crystal & symmetry & method & compression modulus [GPa] \\
\hline
CsNiO$_{2}$ & C2/m, No. 12 & r2SCAN meta-GGA & 36 \\
Ni$_{3}$P$_{4}$Sc$_{2}$ & P$\bar{4}$m2, No. 115 & r2SCAN meta-GGA & 153 \\
BeHf$_{2}$Si & P2$_{1}$/m, No. 11 & r2SCAN meta-GGA & 148 \\
CuMnTi$_{2}$ & Fm$\bar{3}$m, No. 225 & r2SCAN meta-GGA & 172 \\